Simulation summary

## Y3AlO6 (R3), on the lattice of In3AlO6
GGA-PBEsol results
mean distance to the nearest neighbour: 1.966 Å
mean distance from the Y site to its 6 nearest neighbours: 2.225 Å

## orthorhombic-I HfO2, +1.6% biaxial strain in the (001) plane, other dimensions held
HSE06@PBE results
calculated smallest direct gap: 5.841 eV
experimental value: unstrained HfO2 (phase not stated): smallest direct gap 5.9 eV